Simulation summary

DFT (PBE) run on NaLiAl2S4 (space group P3m1), superlattice period 3 + 3 finished: calculated energy band gap = 0.00 eV
Stillinger-Weber (force field) run on CdHgSSe (space group P222), superlattice period 2 + 2 finished: incompressibility = 58 GPa
r2SCAN meta-GGA run on alpha-cristobalite aluminum phosphate finished: effective mass of electrons = 0.54 m_0
MACE-MPA-0 (machine-learned potential) run on Ti4GaSn (space group P-6m2), superlattice period 1 + 1 finished: Voigt–Reuss–Hill shear modulus = 64.65 GPa, Young's modulus (Voigt–Reuss–Hill average) = 167.2 GPa, highest zone-center phonon frequency of the computed cell = 272.1 1/cm